First-principles data

Within optPBE-vdW, NbWCo₁₀Pt₂Al₂ (space group Imm2, orthorhombic) (remark: doubtful: it includes the strain energy of another functional's geometry) is found to have a formation energy referenced to the Amm2 phases of NbCo₅PtAl and WCo₅PtAl of -5.743 meV atom⁻¹.